Calculated properties

RhSi (space group Pnma), Zn on Si's site, rich limits set by the pure elements or spontaneous vacancies, ignoring other compounds by RPBE on r2SCAN geometries (remark: not checked against measurements) → dissolution energy of Zn from bulk Zn (Rh-rich) -0.19 eV, dissolution energy of Zn from bulk Zn (Si-rich) 1.39 eV
Mo atom dissolved interstitially in amorphous Ge2As3Se5, charge +4, Fermi level at mid-gap, mean over cells' lowest sites by HSE06 on r2SCAN geometries (remark: not checked against measurements; a learned potential made the glass; charge or spin leaves the guest in some cells; an electronic state is unsure; the guest binds to a flaw of the glass in some cells) → insertion energy relative to an isolated Mo atom -2.12 eV
CoSi (space group P213), one S atom captured by the Si monovacancy, S next to 7 Co and 6 Si, including the vacancy's formation, S taken from H2S with release of H2, removed Si referred to the pure element by RPBE on rescaled r2SCAN geometries (remark: not checked against measurements) → solution energy without ZPE correction 2.61 eV, heat of solution with the ZPE correction calculated in r2SCAN 2.53 eV
Al2O3 with an amorphous structure, one triplet O2 molecule, at one cell's lowest site, centred 2.36 Å from the nearest atom of the undisturbed glass, closest contact O to Al 2.37 Å by r2SCAN+rVV10 (remark: not checked against measurements; a learned potential made the glass; the search can miss sites where the gas takes an electron or reacts) → ΔE_sol (free gas → dissolved state, negative if exothermic) 0.42 eV, ΔZPE of dissolution 0.05 eV
CoSi2 (space group Fm-3m), B trapped at a vacancy of Co, B next to 8 Si, including the vacancy's formation, B taken from B2H6 with release of H2, removed Co referred to the pure element by RPBE on rescaled r2SCAN geometries (remark: not checked against measurements) → solution energy without ZPE correction 1.68 eV, heat of solution with the ZPE correction calculated in r2SCAN 1.32 eV
extra Ag atom in ordinary-density amorphous SiO2 built by bond switching, charge +2, Fermi level at mid-gap, mean over cells' lowest sites by PBEsol on r2SCAN geometries (remark: not checked against measurements; the glass is a bond-switching model) → incorporation energy with respect to bulk Ag 5.67 eV, insertion energy relative to an isolated Ag atom 2.58 eV
Hf (space group P63/mmc), V on Hf's site by RPBE on r2SCAN geometries (remark: not checked against measurements) → E_sol(V) vs. bulk V 0.90 eV
Si-rich a-SiN:H (13% H) containing one added Ge atom, charge +2, Fermi level at mid-gap, mean over cells' lowest sites by r2SCAN+rVV10 on r2SCAN geometries (remark: not checked against measurements; the glass is a bond-switching model) → incorporation energy with respect to bulk Ge 3.31 eV, insertion energy relative to an isolated Ge atom -0.75 eV
TiAl3 (space group I4/mmm), Be on Al's site, the lowest of the inequivalent sites by RPBE on r2SCAN geometries (remark: not checked against measurements) → solution energy of Be relative to bulk Be and bulk Al 0.92 eV
CW2 (space group P-31m), substitutional indium impurity at the tungsten site (In_W), rich limits set by the pure elements or spontaneous vacancies, ignoring other compounds by r²SCAN (remark: not checked against measurements) → dissolution energy of In from bulk In (W-rich) 2.65 eV, dissolution energy of In from bulk In (C-rich) 2.61 eV
GeSe with an amorphous structure, one He atom, at one cell's lowest site, centred 2.89 Å from the nearest atom of the undisturbed glass, closest contact He to Se 2.93 Å by r2SCAN+rVV10 (remark: not checked against measurements; a learned potential made the glass) → ΔE_sol (free gas → dissolved state, negative if exothermic) 0.07 eV, ΔZPE of dissolution 0.03 eV
Ta2AlC (space group P63/mmc), F trapped at a vacancy of C, F next to 3 Ta and 3 Al, including the vacancy's formation, F taken from F2 gas, removed C referred to the pure element by PBEsol on rescaled r2SCAN geometries (remark: not checked against measurements; a site further from the vacancy may bind it more) → solution energy without ZPE correction 0.88 eV, heat of solution with the ZPE correction calculated in r2SCAN 0.92 eV
Ge atom dissolved interstitially in amorphous TiB2, relaxed from the largest voids, mean over sites by RPBE on r2SCAN geometries (remark: not checked against measurements; a learned potential made the glass; the glass settled further at some sites; an estimate, as the glass settled further at some sites) → incorporation energy with respect to bulk Ge 1.04 eV
AlSc (space group Pm-3m), substitutional osmium impurity at the aluminum site (Os_Al) by optB86b-vdW on r2SCAN geometries (remark: not checked against measurements) → solution energy of Os relative to bulk Os and bulk Al -0.48 eV
AlMo3 (space group Pm-3n), substitutional germanium impurity at the aluminum site (Ge_Al) by PBEsol on r2SCAN geometries (remark: not checked against measurements) → solution energy of Ge relative to bulk Ge and bulk Al 0.08 eV
NTi (space group Fm-3m), substitutional cadmium impurity at the titanium site (Cd_Ti) by r²SCAN (remark: not checked against measurements) → solution energy of Cd relative to bulk Cd and bulk Ti 6.07 eV
Pd2Si (space group P-62m), substitutional cadmium impurity at the palladium site (Cd_Pd), the lowest of the inequivalent sites by RPBE on r2SCAN geometries (remark: not checked against measurements) → solution energy of Cd relative to bulk Cd and bulk Pd 1.07 eV
one additional Y atom in an amorphous SiOₓ network with x = 1.5, charge +3, Fermi level at mid-gap, mean over cells' lowest sites by r²SCAN (remark: not checked against measurements; the glass is a bond-switching model; the glass settled further in some cells) → incorporation energy with respect to bulk Y 2.61 eV, insertion energy relative to an isolated Y atom -1.50 eV
an extra Ir atom in amorphous Ga2O3, charge +3, Fermi level at mid-gap, mean over cells' lowest sites by DD-PBE0 on r2SCAN geometries (remark: not checked against measurements; a learned potential made the glass; the glass settled further in some cells) → insertion energy relative to an isolated Ir atom -6.41 eV
CMo (space group P-6m2), substitutional platinum impurity at the molybdenum site (Pt_Mo), rich limits set by the pure elements or spontaneous vacancies, ignoring other compounds by optB86b-vdW on r2SCAN geometries (remark: not checked against measurements) → dissolution energy of Pt from bulk Pt (Mo-rich) 2.80 eV, dissolution energy of Pt from bulk Pt (C-rich) 2.35 eV
Na atom dissolved interstitially in amorphous Ni50Ta50, relaxed from the largest voids, mean over sites by PBEsol on r2SCAN geometries (remark: not checked against measurements; a learned potential made the glass) → incorporation energy with respect to bulk Na 3.34 eV, solution energy at the saddle point of the lowest-barrier hop, relative to bulk Na 5.07 eV
B2Ti (space group P6/mmm), substitutional manganese impurity at the boron site (Mn_B) by RPBE on r2SCAN geometries (remark: not checked against measurements; may not be converged with the cell's size) → solution energy of Mn relative to bulk Mn and bulk B 5.77 eV
Ta4N5 (space group I4/m), interstitial Pt by r²SCAN (remark: not checked against measurements) → E_sol(Pt) vs. bulk Pt 4.63 eV
Ge atom dissolved interstitially in amorphous W64B20N16, relaxed from the largest voids, mean over sites by r²SCAN (remark: not checked against measurements; a learned potential made the glass; the glass settled further at some sites) → incorporation energy with respect to bulk Ge 0.93 eV
CW (space group P-6m2), substitutional calcium impurity at the tungsten site (Ca_W) by RPBE on r2SCAN geometries (remark: not checked against measurements; may not be converged with the cell's size) → solution energy of Ca relative to bulk Ca and bulk W 5.80 eV
CHf (space group Fm-3m), substitutional osmium impurity at the hafnium site (Os_Hf) by optB86b-vdW on r2SCAN geometries (remark: not checked against measurements) → solution energy of Os relative to bulk Os and bulk Hf 4.29 eV
AlCV2 (space group P63/mmc), substitutional scandium impurity at the vanadium site (Sc_V) by PBEsol on r2SCAN geometries (remark: not checked against measurements) → solution energy of Sc relative to bulk Sc and bulk V 0.53 eV
MoP (space group P-6m2), substitutional gold impurity at the phosphorus site (Au_P) by RPBE on r2SCAN geometries (remark: not checked against measurements) → solution energy of Au relative to bulk Au and bulk P 3.34 eV
SiTi (space group Pnma), substitutional manganese impurity at the titanium site (Mn_Ti) by optB86b-vdW on r2SCAN geometries (remark: not checked against measurements) → solution energy of Mn relative to bulk Mn and bulk Ti 1.80 eV
extra Ge atom in PSG with P:Si = 1:8, charge +1, Fermi level at mid-gap, mean over cells' lowest sites by HSE06 on r2SCAN geometries (remark: not checked against measurements; the glass is a bond-switching model; the glass settled further in some cells) → insertion energy relative to an isolated Ge atom -1.41 eV
Ta2C (space group P-3m1), interstitial Os by RPBE on r2SCAN geometries (remark: not checked against measurements; a lower, disordered structure isn't counted) → E_sol(Os) vs. bulk Os 6.85 eV
GeO2 with an amorphous structure, one NH3 molecule, at one cell's lowest site, centred 2.35 Å from the nearest atom of the undisturbed glass, closest contact N to Ge 2.09 Å by r2SCAN on r2SCAN+rVV10 geometries (remark: not checked against measurements; a learned potential made the glass) → ΔE_sol (free gas → dissolved state, negative if exothermic) -0.97 eV